Formula & Space group & Case & Theory & E$_{vac}$ − E$_F$ [eV] \\
\hline
GaRu$_3$(100) slab & I4/mmm & 7.4 Å film & LDA & 5.12 \\